First-principles data

r2SCAN molecular dynamics gives the recoil ejection of Se from the surface of two-dimensional WSe2 monolayer (6.259 eV primary knock-on atom Se in the topmost position, 3 Se–W bonds to the slab, directed along the normal toward vacuum, 1.51 nm² cell, 0 K, one simulation) an elevation of Se relative to its starting height at an elapsed time of 14.93 fs of 0.56 Å, an elevation of Se relative to its starting height at an elapsed time of 32.44 fs of 1.08 Å, an elevation of Se relative to its starting height at an elapsed time of 52.03 fs of 1.52 Å, an elevation of Se relative to its starting height at an elapsed time of 86.06 fs of 2.02 Å, an elevation of Se relative to its starting height at an elapsed time of 128.06 fs of 2.51 Å and an elevation of Se relative to its starting height at an elapsed time of 176.06 fs of 3.00 Å.